First-principles data

According to AMSET in r²SCAN with spin-orbit coupling, HfOS (space group P213) (temperature: 300, carriers: holes, doping: 19) has a mobility of holes at 300 K by AMSET of 35 cm²/(V s), a Seebeck coefficient with 10¹⁹ holes per cm³ at 300 K by AMSET of 311 μV/K and a peak power factor with holes at 300 K by AMSET of 21.9 μW/(cm K²).
According to Boltzmann equation in PET-MAD, on a structure that the potential relaxed and DFT didn't, hexagonal GaRhO3 (space group P63/mmc) (temperature: 300) has a mean lattice thermal conductivity at 300 K by the Boltzmann equation in a learned potential of 55.17 W/(m K), a lattice thermal conductivity in its best direction at 300 K by the Boltzmann equation in a learned potential of 65.74 W/(m K), a lattice thermal conductivity in its worst direction at 300 K by the Boltzmann equation in a learned potential of 34.02 W/(m K), a ratio of the best direction's lattice thermal conductivity to the worst's at 300 K by the Boltzmann equation in a learned potential of 1.93, a mean lattice thermal conductivity with one isotope of each element at 300 K by the Boltzmann equation in a learned potential of 56.23 W/(m K) and a mean width of the phonons, as a share of their frequency, at 300 K by the Boltzmann equation in a learned potential of 0.81 %.
At the r²SCAN+rVV10 level, tetragonal Hf4NbIrBi2 (space group I4/mcm) shows a volume of 21.0 Å³/atom.
According to r²SCAN, tetragonal Zn4AlO5 (space group I-4) has a shear modulus of 43 GPa and a Young's modulus of 118 GPa.